First-principles data

[vdW-DF] intermetallic ScMnPb in P63/mmc, No. 194: mean density of states in a window of roughly ±0.4 eV centred on E_F = 0.985 states/eV per atom, spin polarization near the Fermi level = -43.35 %, highest Γ-point phonon frequency of the simulation cell = 186.7 cm^-1, maximum spin magnetic moment on a single atom = 3.616 Bohr magnetons
[HSE06] zirconium tungsten tin selenide ZrWSn2Se8 in C2/m, No. 12: mean density of states in a window of roughly ±0.4 eV centred on E_F = 0.321 states/eV per atom
[r2SCAN] Fe9AlZn2 in P-3m1: mean density of states in a window of roughly ±0.4 eV centred on E_F = 0.595 states/eV per atom, spin polarization near the Fermi level = -65.34 %, highest Γ-point phonon frequency of the simulation cell = 364.6 cm^-1, maximum spin magnetic moment on a single atom = 2.682 Bohr magnetons, enthalpy of mixing ΔH_mix from the Pm-3m end members Fe3Zn and Fe3Al = -2.691 meV/atom
[r2SCAN+SOC] YRuGeSi2 in Fmm2, No. 42: mean density of states in a window of roughly ±0.4 eV centred on E_F = 0.342 states/eV per atom
[SOGGA11] Re2SSe3 in P-3m1: mean density of states in a window of roughly ±0.4 eV centred on E_F = 0.642 states/eV per atom
[HSE03] SrNi2Ge2 in Fmmm: mean density of states in a window of roughly ±0.4 eV centred on E_F = 0.471 states/eV per atom
[r2SCAN] Y2Si3Ge in C2221: mean density of states in a window of roughly ±0.4 eV centred on E_F = 0.358 states/eV per atom, highest Γ-point phonon frequency of the simulation cell = 422.9 cm^-1, enthalpy of mixing ΔH_mix from the I41/amd end members YSi2 and YGe2 = 15.29 meV/atom
[HSE12] zinc yttrium silicide Zn2YSi2 in P4/mmm, No. 123: mean density of states in a window of roughly ±0.4 eV centred on E_F = 0.221 states/eV per atom, highest Γ-point phonon frequency of the simulation cell = 504.1 cm^-1
[rVV10] Pt4S5Se3 in Pm, No. 6: mean density of states in a window of roughly ±0.4 eV centred on E_F = 0.187 states/eV per atom, G_H = 33.18 GPa, Hill-averaged Young's modulus = 82.08 GPa, Poisson's ratio (Hill) = 0.237
[BLYP] Mo4IrRh3 in I4/mmm: mean density of states in a window of roughly ±0.4 eV centred on E_F = 0.669 states/eV per atom
[r2SCAN+SOC] intermetallic ZrTi2ZnIn2 in I4/mmm, No. 139: mean density of states in a window of roughly ±0.4 eV centred on E_F = 0.803 states/eV per atom, enthalpy of mixing ΔH_mix from the P4/mmm end members Zr3ZnIn2 and Ti3ZnIn2 = 9.497 meV/atom
[r2SCAN] intermetallic NbCuNi6 in Cmmm, No. 65: mean density of states in a window of roughly ±0.4 eV centred on E_F = 1.177 states/eV per atom, highest Γ-point phonon frequency of the simulation cell = 275.3 cm^-1, enthalpy of mixing ΔH_mix from the I4/mmm end members NbNi3 and CuNi3 = 68.54 meV/atom
[r2SCAN+rVV10] intermetallic V2Ru3Zn in P4/mmm, No. 123: mean density of states in a window of roughly ±0.4 eV centred on E_F = 0.649 states/eV per atom
[rev-vdW-DF2] Au4Ge4BiSb3 in P3m1, No. 156: mean density of states in a window of roughly ±0.4 eV centred on E_F = 0.462 states/eV per atom
[HSE06] barium magnesium germanide BaMgGe in P4/nmm, No. 129: mean density of states in a window of roughly ±0.4 eV centred on E_F = 0.082 states/eV per atom
[LDA] W3SnS7Se in P3m1, No. 156: mean density of states in a window of roughly ±0.4 eV centred on E_F = 0.093 states/eV per atom
[r2SCAN] intermetallic PtAg5 in P2/m, No. 10: mean density of states in a window of roughly ±0.4 eV centred on E_F = 0.258 states/eV per atom, highest Γ-point phonon frequency of the simulation cell = 177.9 cm^-1
[r2SCAN] intermetallic Mg6Ti2NbPb3 in C2/m, No. 12: mean density of states in a window of roughly ±0.4 eV centred on E_F = 0.609 states/eV per atom, highest Γ-point phonon frequency of the simulation cell = 294.0 cm^-1, enthalpy of mixing ΔH_mix from the P4/mmm end members Mg2TiPb and Mg2NbPb = -0.269 meV/atom
[r2SCAN] magnesium indium gallium oxide MgInGa4O8 in F-43m, No. 216: mean density of states in a window of roughly ±0.4 eV centred on E_F = 0.093 states/eV per atom, highest Γ-point phonon frequency of the simulation cell = 654.8 cm^-1, enthalpy of mixing ΔH_mix from the F-43m end members MgGa5O8 and MgIn5O8 = -1.386 meV/atom
[r2SCAN] hafnium tantalum niobium carbide HfTaNbC3 in P-3m1, No. 164: mean density of states in a window of roughly ±0.4 eV centred on E_F = 0.291 states/eV per atom
[r2SCAN] FeBe3 in P4/mmm, -1.6% uniaxial strain along [110] (remark: not the ground state): mean density of states in a window of roughly ±0.4 eV centred on E_F = 0.353 states/eV per atom, highest Γ-point phonon frequency of the simulation cell = 620.2 cm^-1, maximum spin magnetic moment on a single atom = 1.675 Bohr magnetons, strain energy = 1.764 meV/atom, longitudinal stress in uniaxial tension (+) or compression (−) = -4.078 GPa
[r2SCAN+rVV10] intermetallic Sc3HfZr2Ni6 in C2/m, No. 12, -1% biaxial strain in the (001) plane: mean density of states in a window of roughly ±0.4 eV centred on E_F = 0.776 states/eV per atom, strain energy = 1.669 meV/atom, mean in-plane normal stress in the tension-positive convention = -1.681 GPa
[mBEEF] intermetallic MnFe2Sn3 in Cmmm, No. 65: mean density of states in a window of roughly ±0.4 eV centred on E_F = 0.553 states/eV per atom, spin polarization near the Fermi level = -9.66 %, maximum spin magnetic moment on a single atom = 3.297 Bohr magnetons
[rVV10] barium arsenide Ba2As in I4/mmm, No. 139: mean density of states in a window of roughly ±0.4 eV centred on E_F = 0.664 states/eV per atom